Q: What does hybrid DFT (HSE06) give for Nb3V2C2N3 (P3m1)?
A: The near-Fermi-level density of states (DOS, window half-width ≈ 0.4 eV) is 0.393 states/eV per atom.

Q: What does DFT (LDA) give for a neutral La vacancy (VLa) in LaAuCu4 (F-43m, #216) (supercell size: 24 atoms)?
A: The near-Fermi-level density of states (DOS, window half-width ≈ 0.4 eV) is 0.457 states/eV per atom.

Task: estimate the vdW-DF result for La2Ni2GeAs (Amm2, #38).
Answer: near-Fermi-level density of states (DOS, window half-width ≈ 0.4 eV) 0.723 states/eV per atom

Q: What does DFT-PBEsol give for Ga substituting for Al in Mg4Pt5Al (P4/mmm) (1 in 4)?
A: The near-Fermi-level density of states (DOS, window half-width ≈ 0.4 eV) is 0.246 states/eV per atom.

Task: estimate the DFT-PBEsol result for Hg substituting for Ga in LaRh3Ga2 (P6/mmm) (5.56% Hg) (remark: doubtful).
Answer: near-Fermi-level density of states (DOS, window half-width ≈ 0.4 eV) 0.491 states/eV per atom

Q: What does r2SCAN+SOC give for YPtPdIn (F-43m, #216)?
A: The near-Fermi-level density of states (DOS, window half-width ≈ 0.4 eV) is 0.466 states/eV per atom.

Q: What does r2SCAN+SOC give for Nb2Mn3Pt (R-3m, #166)?
A: The near-Fermi-level density of states (DOS, window half-width ≈ 0.4 eV) is 0.970 states/eV per atom.

Task: estimate the r2SCAN+rVV10 result for an Al atom occupying a Cr lattice site (AlCr) in Z phase (NbCrN) (1 out of 8).
Answer: near-Fermi-level density of states (DOS, window half-width ≈ 0.4 eV) 0.395 states/eV per atom

Task: estimate the DFT-PBEsol result for a Sc atom occupying a Ta lattice site (ScTa) in TaNb2W5 (I4/mmm, #139) (1 out of 4).
Answer: near-Fermi-level density of states (DOS, window half-width ≈ 0.4 eV) 0.602 states/eV per atom

Task: estimate the OFR2 result for NiAl4 (I4/mmm, #139) (remark: doubtful).
Answer: near-Fermi-level density of states (DOS, window half-width ≈ 0.4 eV) 0.384 states/eV per atom

Task: estimate the TM result for a Sn atom occupying a Zr lattice site (SnZr) (next to 3 C and 3 N) in Zr2TiCN2 (P3m1, #156) (1 out of 8).
Answer: near-Fermi-level density of states (DOS, window half-width ≈ 0.4 eV) 0.332 states/eV per atom

Task: estimate the OFR2 result for an Au atom occupying a Pd lattice site (AuPd) in PdNi3GeSi3 (R3, #146) (1 out of 4).
Answer: near-Fermi-level density of states (DOS, window half-width ≈ 0.4 eV) 0.421 states/eV per atom

Q: What does hybrid DFT (HSE06) give for an Ag atom occupying an In lattice site (AgIn) in LaZnIn (P6_3mc, #186) (1 out of 8)?
A: The near-Fermi-level density of states (DOS, window half-width ≈ 0.4 eV) is 0.358 states/eV per atom.

Task: estimate the DFT (LDA) result for a neutral Be vacancy (12-fold site) in Be17Zr2 (R-3m) (38-atom cell).
Answer: near-Fermi-level density of states (DOS, window half-width ≈ 0.4 eV) 0.197 states/eV per atom

Task: estimate the vdW-DF3-opt2 result for TiMo2RuN4 (P-3m1).
Answer: near-Fermi-level density of states (DOS, window half-width ≈ 0.4 eV) 0.626 states/eV per atom

Task: estimate the hybrid DFT (HSE06) result for a Hf atom occupying a vanadium lattice site (Hf_V) (site 3 of 5) in V11Ru (C2/m, #12) (1 out of 22).
Answer: near-Fermi-level density of states (DOS, window half-width ≈ 0.4 eV) 0.929 states/eV per atom

Task: estimate the optB88-vdW result for MgLaSn (P6_3/mmc, #194).
Answer: near-Fermi-level density of states (DOS, window half-width ≈ 0.4 eV) 0.582 states/eV per atom

Task: estimate the hybrid DFT (HSE06) result for neutral Fe on the Yb site (FeYb) in cubic Laves phase YbFe2 (supercell size: 24 atoms) (remark: doubtful: the cells may be in different spin or electronic states, so their differences needn't come from the stated change).
Answer: near-Fermi-level density of states (DOS, window half-width ≈ 0.4 eV) 0.767 states/eV per atom, spin polarization near the Fermi level -70.65 %, total magnetic moment per cell 42.42 Bohr magnetons and largest local magnetic moment (spin contribution) 3.199 Bohr magnetons

Task: estimate the BEEF-vdW result for Y substituting for Ca in CaPd2Ga3 (P6/mmm) (1 in 6).
Answer: near-Fermi-level density of states (DOS, window half-width ≈ 0.4 eV) 0.432 states/eV per atom

Task: estimate the MGGAC result for a neutral Te self-interstitial (Te_i) in Zr3SnTe8 (P6_3mc, #186) (supercell size: 24 atoms).
Answer: near-Fermi-level density of states (DOS, window half-width ≈ 0.4 eV) 0.214 states/eV per atom

Q: What does r2SCAN+SOC give for Hf substituting for Nb in NbVSb4 (Cm) (1 in 6)?
A: The near-Fermi-level density of states (DOS, window half-width ≈ 0.4 eV) is 0.342 states/eV per atom.

Q: What does r2SCAN+D3(BJ) give for As4Te3 (C2/m, #12)?
A: The near-Fermi-level density of states (DOS, window half-width ≈ 0.4 eV) is 0.169 states/eV per atom.

Q: What does HSE12s give for ZrTi2Co2Si3 (Cmcm, #63)?
A: The near-Fermi-level density of states (DOS, window half-width ≈ 0.4 eV) is 0.494 states/eV per atom and the ΔH_mix relative to Zr3Co2Si3 (Cmcm) and Ti3Co2Si3 (Cmcm) is 26.63 meV per atom.

Task: estimate the BEEF-vdW result for Na substituting for Ta in Ta (Im-3m) (1 in 32).
Answer: near-Fermi-level density of states (DOS, window half-width ≈ 0.4 eV) 1.320 states/eV per atom

Task: estimate the DFT (r2SCAN) result for SrCu3 (R-3m, #166).
Answer: near-Fermi-level density of states (DOS, window half-width ≈ 0.4 eV) 0.376 states/eV per atom

Q: What does BEEF-vdW give for L10 VRh?
A: The near-Fermi-level density of states (DOS, window half-width ≈ 0.4 eV) is 1.125 states/eV per atom.

Q: What does DFT-PBEsol give for a neutral W-on-Mo antisite (site 4 of 4) in W5Mo7 (P2/m) (24-atom cell)?
A: The near-Fermi-level density of states (DOS, window half-width ≈ 0.4 eV) is 0.573 states/eV per atom.

Task: estimate the DFT-PBEsol result for a Se atom occupying a S lattice site (SeS) in CsSmS2 (P6_3/mmc, #194) (25% Se-doped).
Answer: near-Fermi-level density of states (DOS, window half-width ≈ 0.4 eV) 1.847 states/eV per atom, spin polarization near the Fermi level 99.41 %, total magnetic moment per cell 10 Bohr magnetons and largest local magnetic moment (spin contribution) 5.259 Bohr magnetons

Task: estimate the DFT (LDA) result for Zn substituting for Al (site 1 of 4) in Co3Cu4Al7 (P4/mmm) (14.3% Zn).
Answer: near-Fermi-level density of states (DOS, window half-width ≈ 0.4 eV) 0.393 states/eV per atom, spin polarization near the Fermi level -0.70 %, total magnetic moment per cell 0.219 Bohr magnetons and largest local magnetic moment (spin contribution) 0.195 Bohr magnetons

Task: estimate the hybrid DFT (HSE06) result for a neutral Sc vacancy (VSc) in YScCu (P31m, #157) (supercell size: 27 atoms).
Answer: near-Fermi-level density of states (DOS, window half-width ≈ 0.4 eV) 0.623 states/eV per atom

Task: estimate the BLYP result for Sr4Pt3Ga (Pmm2, #25).
Answer: near-Fermi-level density of states (DOS, window half-width ≈ 0.4 eV) 0.432 states/eV per atom

Q: What does DFT (r2SCAN) give for ordered Sr0.5Ca2.5V2O7 (Amm2, #38)?
A: The near-Fermi-level density of states (DOS, window half-width ≈ 0.4 eV) is 0.295 states/eV per atom.